* GaBrCl (space group C2/m): r2SCAN+rVV10 computed minimum vertical gap between the valence and conduction bands 3.33 eV